Simulation summary

Calculations on CsAuHgTe2 (Cmme) with r²SCAN yield a S-wave velocity of the polycrystalline material of 0.869 km/s and an elastic Debye temperature θD of 86.53 K.
Calculations on HgGaBr4 (P-1) with LDA yield a hole conductivity effective mass (directional harmonic mean) of 1.206 m₀.
With CHGNet 0.3.0 (machine-learned potential), we obtain for Ti4WCu3 (P4/mmm) (biaxial ε∥ = -3%, (100) plane) an average volume per atom of 14.7 Å³/atom.
Calculations on AgAu3Hg4S4 (P-1) (biaxial ε∥ = +3%, (100) plane) with r²SCAN yield a strain energy Es of 5.821 meV/atom and a half-trace of the in-plane stress tensor (compression negative) of 1.215 GPa.
With HSE06, we obtain for gamma TiAl (uniaxially strained by -1% along [001]) an average volume per atom of 15.9 Å³/atom.
With PET-MAD-S 1.6 (machine-learned potential), we obtain for BeMg4Te5 (I-4) a lowest zone-center optical phonon frequency (negative if imaginary) of 63.57 cm-1.
Calculations on KCdBiBr6 (P312) with PBEsol (remark: without LO-TO splitting) yield a highest optical phonon frequency at Γ of 159 cm-1.
Calculations on Pb4STe3 (R-3m) (R3m order with 25% unlike pairs) with PET-OMat-S (machine-learned potential) yield an average volume per atom of 33.2 Å³/atom.
Calculations on TiPtGe (P4/nmm) with WC (remark: doubtful: it includes the strain energy of another functional's geometry) yield a ΔHf of -0.57 eV/atom.
With PBEsol, we obtain for Mg3Hg4Se7 (R3m) a G_VRH of 14.31 GPa, an E_Hill of 39.16 GPa, a C11 of 73.95 GPa, a C12 of 40.44 GPa, a C13 of 34.98 GPa and a C33 of 76.34 GPa.
Calculations on Ba2ZnAl (Imm2) with HSE06 (remark: without LO-TO splitting) yield a highest optical phonon frequency at Γ of 196 cm-1.
Calculations on Pb4SO3 (P-43m) with PBEsol yield a ΔHf of -0.75 eV/atom.